Calculated properties

AgHg2AlS4 (silver mercury aluminum sulfide) (#121), (101)-oriented surface, half a plane of Ag termination above S
functional: DFT-r2SCAN
directionally averaged tensile surface stress: -0.3 N/m

(11-24) Sr2Ag2SbP surface (#187), Sr2Ag2SbP termination above Sr2Ag2SbP
functional: r²SCAN+rVV10
directionally averaged tensile surface stress: 0.6 N/m

Rh2MnGa (Fm-3m), (110) surface, ending in Rh2MnGa over Rh2MnGa
functional: DFT-r2SCAN
directionally averaged tensile surface stress: 2.7 N/m

(211) bcc Au surface, Au termination above Au
functional: DFT-r2SCAN
directionally averaged tensile surface stress: 0.5 N/m